DFT results

Crystal & Symmetry & System & Theory & Result \\
\hline
Mo3Al3Si2Ge & C2 & - & WC & D(E) averaged from about 0.4 eV below to about 0.4 eV above E$_F$ 0.457 states/eV per atom \\
SnGe$_3$Si$_8$ & #5 & - & DFT (r2SCAN) & mean bond length at the Ge site for 4-fold coordination 2.407 angstrom; mean bond length at the Sn site for 4-fold coordination 2.541 angstrom \\
MgZnO2 & R3m & neutral Mg vacancy (site 2 of 2), 32-atom cell & DFT-PBE & total spin magnetic moment of the cell 1.909 μ_B; highest spin moment of any atom 0.364 μ_B \\
PtTi$_2$ZrSi$_4$ & #6 & Al$_\text{Si}$ defect (site 1 of 4), 1 in 16 & revTPSS & D(E) averaged from about 0.4 eV below to about 0.4 eV above E$_F$ 0.578 states/eV per atom \\